Computed values

Within GGA-PBEsol, the (100) surface of In₂STe₂ in Imm2, orthorhombic (d_slab = 8.7 Å) is found to have an electron affinity χ of 4.2 eV.

Within mBEEF, a V_Cl× center (site 2 of 2) in Mn₂Cl₂BrI in Cm, monoclinic (24 atoms per supercell) (remark: doubtful: the cell, or its vacuum, may be too small for this result) is found to have a computed widest DOS gap near the Fermi level E_F of 1.259 eV and a computed energy gap between occupied and unoccupied states of 0.409 eV.

Within GGA-PBEsol, a thin (110)-oriented layer of Cs₂NaTiBr₆ (around 8 Å in thickness) is found to have a net magnetization of 0.1 μB/atom.

Within GGA-PBEsol, a V_In× center (site 3 of 6) in In₆AlAs₂Sb₅ in Cm, monoclinic (42 atoms per supercell) (remark: doubtful) is found to have a total spin moment per cell of 0.463 Bohr magnetons and a highest spin moment of any atom of 0.041 Bohr magnetons.

Within GGA-PBEsol, a V_Co× center (site 1 of 3) in Ti₆TaCo₅ in Immm, orthorhombic (24 atoms per supercell) is found to have an electronic DOS in a window of about ±0.4 eV centered on the Fermi energy of 1.000 states/eV per atom, a total spin moment per cell of 0.000 Bohr magnetons and a highest spin moment of any atom of 0.000 Bohr magnetons.

Pd5Cu4 in I4/mmm was studied in HSE, where its electronic DOS in a window of about ±0.2 eV centered on the Fermi energy equals 0.342 states/eV per atom.

Within DFT-LDA, an As_Si center (8-fold site) in Hf₅Si₄ in P6₃/mcm, hexagonal (dopant: As, 12.5%) is found to have an electronic DOS in a window of about ±0.4 eV centered on the Fermi energy of 0.383 states/eV per atom.

Within HSE, Sc5GeTe4 in I4/m is found to have an electronic DOS in a window of about ±0.2 eV centered on the Fermi energy of 0.495 states/eV per atom.